First-principles data

crystal	symmetry	case	functional	remark	result	experiment
cubic BiLi3	-	-	DFT-LDA	-	theoretical smallest direct gap 1.039 eV	-
beta-GaN	-	-	r2SCAN meta-GGA	-	mean electronic relative permittivity 5.504	electronic permittivity = 5.35 (zinc blende, single crystal, 300 K)
ScInN2	C2/m	-	TPSS	doubtful: it includes the strain energy of another functional's geometry	formation energy -0.85 eV per atom	-
monoclinic C6NbTa3Ti2	C2	under 10 GPa pressure	DFT (PBEsol)	-	density of states within about 0.4 eV of the Fermi level 0.304 states/eV per atom	-